Computed values

When chalcopyrite CdSnP2 in I-42d is calculated with DFT (r2SCAN), the magnetic moment per atom is 0.00 μB per atom. We ran r²SCAN+rVV10 on a (101̄4)-oriented surface of AgTaO₃ in R3̄c and found that its VBM depth below vacuum is 5.84 eV. When Mg₂Sc₂Ti₅O₂N₇ in I4/mmm is calculated with r²SCAN+rVV10, the volume is 9.8 Å^3/atom. We ran DFT (r2SCAN) on Mn₃SnBi in R3̄m and found that its elastic shear modulus is 30 GPa and its Young's modulus is 75 GPa. When CoIr₂Zn in P6̄m2 is calculated with DFT (r2SCAN), the maximum local magnetic moment is 2.18 Bohr magnetons, the μ_0M is 0.63 T, the abs(P(E_F)) is 8 % and the energetic preference for ferromagnetism over the lowest-lying alternative ordering is 46 meV per magnetic atom. We ran DFT (r2SCAN) on ordered NiCuGa₀.₂₅Al₁.₇₅ in P4̄3m and found that its incompressibility is 159 GPa. We ran DFT (r2SCAN) on CaMg₂MoO₆ in R3 and found that its crystal density is 4.19 g/cm³, its formation energy with respect to competing phases is 124 meV atom⁻¹ and its atomisation energy per atom is 5.53 eV atom⁻¹. We ran DFT (r2SCAN) on a (112̄0)-oriented surface of 4H-SiC and found that its surface formation energy is 3.04 J/m2. Experiment gives SiC (phase not stated) a mean surface energy of 2.8 J/m² (ceramic). When Ca3LaAsTe2Se in R3m is calculated with r²SCAN+rVV10, the computed band-gap energy is 1.35 eV. We ran DFT (r2SCAN) on CaIrSi in P2₁3 and found that its E_f is -0.80 eV atom⁻¹. We ran HSE06+D3 on Ba₂AsF in P2₁/c and found that its E_f is -2.36 eV atom⁻¹. When Rb₂Mo₃Tc₃Sb₃Se₃ in P6̄ is calculated with r²SCAN+rVV10, the incompressibility is 34 GPa. When alpha-Al2O3 in R-3c is calculated with hybrid DFT (HSE06), the computed band-gap energy is 8.10 eV. Measurements on it find a band gap of 8.8 eV (α, direct). When Na2TlHf6N9 in P-31m is calculated with DFT (PBEsol), the crystal density is 10.14 g/cm³ and the formation energy with respect to competing phases is 65 meV atom⁻¹. When Si₂O₃Cl₂ in R3̄ is calculated with a search for surface states (r²SCAN+rVV10), the computed combined extension of occupied and unoccupied surface states into the gap is 0.00 eV, the computed band gap narrowing due to occupied surface states is 0.00 eV and the computed extension of empty surface states into the gap from the conduction band edge is 0.00 eV. When Li2Pr2Ge3 in Cmcm is calculated with DFT (r2SCAN), the E_f is -0.79 eV atom⁻¹. We ran DFT (r2SCAN) on the (11-1) surface of AlRuO4 in P21/c and found that its VBM depth below vacuum is 6.94 eV. When Hf(CN₂)₂ in P2₁/c is calculated with DFT (r2SCAN), the crystal density is 3.69 g/cm³, the formation energy with respect to competing phases is 42 meV atom⁻¹ and the atomisation energy per atom is 6.44 eV atom⁻¹. We ran r²SCAN+rVV10 on MoIn₃₁Sn₁₅SbTe₁₆ in P1 and found that its maximum local magnetic moment is 2.57 Bohr magnetons, its μ_0M is 0.00 T, its abs(P(E_F)) is 0.00 % and its energetic preference for ferromagnetism over the lowest-lying alternative ordering is -4 meV per magnetic atom. We ran DFT (r2SCAN) on AcNi2B2C in I4/mmm and found that its magnetic moment per atom is 0.00 μB per atom. We ran DFT (r2SCAN) on RbTaCO in P4/nmm and found that its magnetic moment per atom is 0.00 μB per atom. When Al₂SbAsO₈ in P2 is calculated with hybrid DFT (HSE06), the computed smallest direct gap is 4.35 eV. We ran DFT (r2SCAN) on a (100)-oriented surface of Na₆LiAl₃Ge₂O₁₂ in Pc and found that its surface formation energy is 0.92 J/m2. We ran DFT (r2SCAN) on NaSr₅GeSe₅ in Cm and found that its crystal density is 4.20 g/cm³, its formation energy with respect to competing phases is 40 meV atom⁻¹ and its atomisation energy per atom is 4.19 eV atom⁻¹.